DFT results

When an O vacancy (charge +1; the missing O was bonded to 2 In and 1 Ga; nearest metals Ga at 1.8 Å, In at 2.4 Å, In at 3.0 Å, Zn at 3.1 Å and In at 3.4 Å) in amorphous InGaZnO4 with a low mass density of 5.53 g cm⁻³ is calculated with HSE06 on r²SCAN geometries (remark: not checked against measurements; a learned potential made the glass; it may ionize in a larger cell; this form is never the stable one in HSE06), the standard deviation of the whole ESR pattern from In, Ga and H hyperfine splittings is 103.7 mT, the standard deviation of the whole ESR pattern from In, Ga and H hyperfine splittings (without the nucleus that adds most) is 34.3 mT and the participation ratio of the spin (as a share of a cell of about 170 atoms) is 0.028.